## V_O+H near the interface of Al2O3 and Ga-terminated GaAs(001), 0.1 Å into the amorphous Al2O3 from interface 1, the upper cation-terminated (001) face of GaAs against Al2O3
HSE results
remark: one site in one model; includes a wider rearrangement of the stack; its depth differs with its charge; this method missed its lab check
thermodynamic charge-state transition energy (+3/+1) from the valence band top of GaAs: 1.05 eV